{"formula": "Bi2 Rh2 Y1(010) surface", "sg": "Pmmn", "case": "9.5 Å thick film", "xc": "r²SCAN", "density of states within about 0.2 eV of the Fermi level [states/eV per atom]": 0.525}